Task: estimate the DFT-r2SCAN result for CdTe [No. 216] (tensile axis ∥ [221], all other σij = 0).
Answer: small-strain Young's modulus 46 GPa

Q: What does DFT-r2SCAN give for ZrB2 [No. 191] (AlB2 prototype, [10-10] tensile loading, all other stresses zero)?
A: The small-strain Young's modulus is 541 GPa.

Task: estimate the DFT-r2SCAN result for Hf [P63/mmc] (in tension along [2-1-10], other stresses relaxed).
Answer: small-strain Young's modulus 160 GPa